DFT results

According to LDA, Sb₂Te₃ (space group R3̄m) ((0001) in-plane biaxial strain of +2%) has an energy relative to the unstrained cell of 5.553 meV/atom and a mean in-plane stress, positive in tension of 1.395 GPa.
According to Tersoff (force field), wurtzite SiGe (space group P63mc) (+2.4% biaxial strain in the (11-20) plane, other dimensions held) has an energy relative to the unstrained cell of 15.38 meV/atom and a mean in-plane stress, positive in tension of 4.578 GPa.
According to PET-OMat-S+D3(BJ) (machine-learned potential), ordered W₀.₂₅Mo₀.₇₅S₂ (space group Pmm2) ((001) in-plane biaxial strain of +0.8%) has an energy relative to the unstrained cell of 0.966 meV/atom and a mean in-plane stress, positive in tension of 1.069 GPa.
At the PBE level, anatase-type ZrO2 (space group I41/amd) (-1.5% biaxial strain in the (001) plane) shows an energy relative to the unstrained cell of 5.012 meV/atom and a mean in-plane stress, positive in tension of -3.666 GPa.
At the PET-OMAD-S (machine-learned potential) level, the nickel nitride Ni₄N (space group P4̄3m) ((001) in-plane biaxial strain of +1%) shows an energy relative to the unstrained cell of 0.092 meV/atom and a mean in-plane stress, positive in tension of 0.189 GPa.
According to PET-MAD-S 1.6 (machine-learned potential), the strontium zirconium tin oxide Sr₂ZrSnO₆ (space group I4/m) (under biaxial strain of +1.5% in the (001) plane, other dimensions fixed) has an energy relative to the unstrained cell of 6.304 meV/atom and a mean in-plane stress, positive in tension of 4.807 GPa.
At the PET-OMat-S (machine-learned potential) level, TaNbN2 (space group C2) (-2.4% uniaxial strain along [100]) shows an energy relative to the unstrained cell of 10.69 meV/atom and a uniaxial stress, positive in tension of -13.27 GPa.
At the MACE-MPA-0 (machine-learned potential) level, ordered Sn₀.₅Ge₀.₅ (space group Fmmm) ((001) in-plane biaxial strain of +1.5%) shows an energy relative to the unstrained cell of 1.629 meV/atom and a mean in-plane stress, positive in tension of 0.699 GPa.
At the MACE-MPA-0 (machine-learned potential) level, Ni3SO6 (space group R3) (+1.5% biaxial strain in the (0001) plane, other dimensions held) (remark: not the ground state) shows an energy relative to the unstrained cell of 6.917 meV/atom and a mean in-plane stress, positive in tension of 7.558 GPa.
According to PET-OMat-S (machine-learned potential), the titanium niobium nitride Ti₄NbN₅ (space group R3̄m) (+1.6% [0001] uniaxial strain) has an energy relative to the unstrained cell of 2.444 meV/atom and a uniaxial stress, positive in tension of 4.966 GPa.
According to Tersoff (force field), ordered Ge₀.₂₅Si₀.₇₅ (space group P2/m) ((001) in-plane biaxial strain of +1.6%) has an energy relative to the unstrained cell of 6.062 meV/atom and a mean in-plane stress, positive in tension of 2.881 GPa.
At the MACE-MPA-0 (machine-learned potential) level, ordered Sn₀.₇₅Si₀.₂₅O₂ (space group R3̄) ((0001) in-plane biaxial strain of -1%) shows an energy relative to the unstrained cell of 3.534 meV/atom and a mean in-plane stress, positive in tension of -5.589 GPa.
At the rigid-ion Morse (force field) level, Zn₂SnSiO₆ (space group R3) ((0001) in-plane biaxial strain of +1.6%) shows an energy relative to the unstrained cell of 6.741 meV/atom and a mean in-plane stress, positive in tension of 6.465 GPa.
At the Stillinger-Weber (force field) level, an ultrathin sheet of Mo₃S₄Te₂ (uniaxial ε = -1.6% along the shortest lattice translation) shows an energy relative to the unstrained cell of 2.042 meV/atom and a uniaxial stress, positive in tension of -1.321 N/m.
At the MACE-MPA-0 (machine-learned potential) level, the indium gallium aluminum nitride In₂GaAlN₄ (space group P3m1) (under biaxial strain of +1.6% in the (0001) plane, other dimensions fixed) shows an energy relative to the unstrained cell of 5.933 meV/atom and a mean in-plane stress, positive in tension of 4.276 GPa.
At the PBE level, ordered Hf₀.₂₅Ti₀.₇₅O₂ (space group Cm) (under biaxial strain of -2.25% in the (001) plane, other dimensions fixed) (remark: doubtful) shows an energy relative to the unstrained cell of 17.97 meV/atom.